BiSbSe₂ in #156 by vdW-DF-cx -> computed E_gap 0.00 eV
CoFe₂Pt in #25, +0.8% biaxial strain in the (001) plane by EAM (force field) (remark: doubtful: it relaxed to a cell whose proportions differ from the given one's by over 8%) -> volume per atom 11.7 Å³ per atom